Simulation summary

reaction [PtCl₂(OH)₂(H₂O)₂] + Cl⁻ + H⁺ ⇌ [PtCl₃(OH)(H₂O)₂] + H₂O in aqueous solution by ωB97M-V/SMD//B3LYP-D4 with 12 explicit outer waters (remark: not checked against measurements, and ωB97M-V/SMD's mean absolute error on binding constants is 1.8 log units) -> log K at 25 °C 4.9, standard Gibbs energy of reaction (ΔrG°) at 25 °C -27.9 kJ mol⁻¹